According to SevenNet-0 (machine-learned potential), orthorhombic CdZn9 [Amm2] (biaxially strained by -0.75% in the (001) plane) (remark: doubtful: it relaxed to a cell whose proportions differ from the given one's by over 8%) has an elastic strain energy of 0.243 meV/atom and a mean biaxial stress (tension positive) of -0.337 GPa.
According to DFT-PBE, tetragonal Sn2Al [I4/mmm] (-1.5% axial strain in the [110] direction) (remark: doubtful) has an elastic strain energy of -1.384 meV/atom.
According to CHGNet 0.3.0 (machine-learned potential), rhombohedral Mo3Cr3Si2 [R32] (+1.5% axial strain in the [0001] direction) has an elastic strain energy of 1.441 meV/atom and a uniaxial stress (tension positive) of 2.226 GPa.
According to PET-OMat-S (machine-learned potential), monoclinic Fe2WMoO8 [P2] (biaxially strained by -1.6% in the (010) plane) has an elastic strain energy of 3.850 meV/atom and a mean biaxial stress (tension positive) of -3.266 GPa.